PBEsol on HSE06 geometries run on cubic Y2O3 [Ia-3, #206], defect pair of substitutional N on the O site and substitutional Ca on the Y site (N_O–Ca_Y), charge +2, spin 1, on the Y site with 6 O at a mean 2.28 Å, about C1 symmetry, nucleus: Y with 5 O at 2.16 to 2.31 Å and 1 N at 2.70 Å, 2.7 Å from the atom with the most spin (remark: the isotropic part lacks core polarization) finished: A_iso(⁸⁹Y) = -2.91 MHz, axial component b of the ⁸⁹Y hyperfine tensor (where A∥ = a + 2b) = -1.12 MHz